DFT results

formula & space group & theory & volume per atom [Å³ per atom] \\
\hline
Ge1 Hf2 O8 Si1 & I$\bar{4}$, tetragonal & MACE-MPA-0+D3(BJ) (machine-learned potential) & 10.1 \\
ordered Ga$_{0.5}$In$_{0.5}$N & P3m1, trigonal & r2SCAN & 13.5 \\